* ordered Mg1.5Zn0.5VO4 (No. 166), [0001] axis strained by +2.4%, remaining dimensions unchanged: HSE06 hybrid DFT maximum local spin moment 1.101 Bohr magnetons
* Cd3Hg2ZnSe6 (No. 156): HSE06 hybrid DFT E_form -0.6 eV atom⁻¹
* ScRhGe (P-62m), +0.8% uniaxial strain along [11-20]: r2SCAN meta-GGA mean ε_trans -0.242 %
* La2RhIn4Pb2 (No. 139): r2SCAN meta-GGA near-Fermi-level density of states (DOS, window half-width ≈ 0.2 eV) 0.393 states/eV per atom, Hill-averaged shear modulus GH 32.01 GPa, E_VRH 82.30 GPa, elastic stiffness c11 114.6 GPa, elastic stiffness c12 38.28 GPa, elastic stiffness c13 36.25 GPa
* uranium trioxide (UO3) (No. 191): r2SCAN+rVV10 E_form -3.1 eV atom⁻¹ [lab value: UO3 (phase not stated): formation enthalpy = -1260 kJ/mol (298 K)]
* NbCr3Al2C2 (No. 156): SevenNet-l3i5 (machine-learned potential) Hill-averaged shear modulus GH 63.79 GPa, E_VRH 169.4 GPa, elastic stiffness c11 234.2 GPa, elastic stiffness c12 125.3 GPa, elastic stiffness c13 118.9 GPa, elastic stiffness c33 285.9 GPa
* Zr3IrCo2 (P-3m1): r2SCAN meta-GGA magnetic moment per atom 0.5 μB/atom
* SrMnNiGe2 (No. 22), I-4m2 configuration: HSE06 hybrid DFT magnetic moment per atom 0.7 μB/atom
* ordered GeS0.5Se0.25Te0.25 (No. 160), R3m atomic arrangement with 10% mixed pairs: DFT (PBEsol) (remark: doubtful: it relaxed to a cell whose proportions differ from the given one's by over 8%) near-Fermi-level density of states (DOS, window half-width ≈ 0.4 eV) 0.097 states/eV per atom, E − E(R3m order, 20% unlike pairs) 1.698 meV atom⁻¹
* manganese sulfate (MnSO4) (No. 63), under +1.5% shear between [010] and [100]: mBJ maximum local spin moment 4.628 Bohr magnetons [lab value: unstrained MnSO4 (orthorhombic, Cmcm): ordered moment = 4.8 μB (for Mn, 4.2 K)]
* DyAgCu3Au (No. 160): MACE-MPA-0 (machine-learned potential) (remark: without LO-TO splitting) top zone-centre optical mode 244 cm⁻¹
* ordered Mg0.4Hg0.6Te (No. 119): r2SCAN meta-GGA harmonic average of the effective mass of holes over crystal directions 0.175 m0, median photon energy of the optical transitions 3.657 eV